DFT results

## cubic Li3NbS4 [P-43m, No. 215], +2.25% biaxial strain parallel to (001)
PBEsol results
minimum optical phonon frequency ω_min at the Γ point (imaginary modes negative): 88.43 cm-1